{"formula": "aluminum monotelluride (AlTe)", "sg": "P6_3/mmc, no. 194", "xc": "HSE06 with spin-orbit coupling", "offset of the lowest direct bandgap above the fundamental bandgap (HSE06 hybrid functional with spin–orbit interaction) [eV]": 1.05, "spin–orbit lowering of the HSE06 gap E_g [eV]": 0.10}
{"formula": "Li2ZnSiTe4", "sg": "I-42m, no. 121", "xc": "HSE06 with spin-orbit coupling", "offset of the lowest direct bandgap above the fundamental bandgap (HSE06 hybrid functional with spin–orbit interaction) [eV]": 0.11, "spin–orbit lowering of the HSE06 gap E_g [eV]": 0.28}
{"formula": "lithium copper aluminum arsenide (Li2CuAlAs2)", "sg": "Ibam, no. 72", "xc": "HSE06 with spin-orbit coupling", "offset of the lowest direct bandgap above the fundamental bandgap (HSE06 hybrid functional with spin–orbit interaction) [eV]": 0.46, "spin–orbit lowering of the HSE06 gap E_g [eV]": 0.02}
{"formula": "rubidium magnesium bismuth telluride (RbMg2BiTe)", "sg": "I4mm, no. 107", "xc": "HSE06 with spin-orbit coupling", "offset of the lowest direct bandgap above the fundamental bandgap (HSE06 hybrid functional with spin–orbit interaction) [eV]": 0.04, "spin–orbit lowering of the HSE06 gap E_g [eV]": 0.36}